monoclinic HfO2 (#14), hafnium-site niobium paired with hafnium-site yttrium, q = 0
functional: r2SCAN
remark: such values missed their lab check
initial-state ΔBE(O 1s) vs. defect-free crystal (single atom at r = 0.6 Å from defect center): 0.43 eV
O 1s binding energy shift from the defect-free crystal in the initial-state approximation, for one atom 2.4 Å from the defect centre (lower value of 2 site types at this distance): -0.30 eV
initial-state O 1s core-level binding energy shift relative to the pristine crystal for an atom 2.4 Å from the defect center (higher value of 2 inequivalent site types at that distance): 0.32 eV
initial-state ΔBE(O 1s) vs. defect-free crystal (single atom at r = 2.5 Å from defect center): -0.32 eV
initial-state ΔBE(O 1s) vs. defect-free crystal (single atom at r = 2.8 Å from defect center): 0.69 eV
initial-state ΔBE(O 1s) vs. defect-free crystal (single atom at r = 2.9 Å from defect center): 0.09 eV